According to LDA, tetragonal sodium silver selenide NaAgSe (space group P4/nmm, No. 129) (-0.75% biaxial strain in the (001) plane) has a lowest Γ-point phonon frequency excluding acoustic modes (imaginary reported as negative) of 52.56 1/cm. According to HSE06@PBE, trigonal Mg<sub>4</sub>SeTe<sub>3</sub> (space group P3m1, No. 156) (-0.5% biaxial strain in the (0001) plane) has a theoretical minimum direct band gap of 2.692 eV. At the PET-OMat-S (machine-learned potential) level, Sn2CGe (space group P3m1) shows a ΔE<sub>f</sub> of 0.6 eV per atom. At the SevenNet-0 (machine-learned potential) level, orthorhombic Al<sub>4</sub>Sb<sub>3</sub>P (space group Amm2, No. 38) (Ima2 order) shows a total energy with respect to the P-43m-ordered phase of 3.464 meV per atom.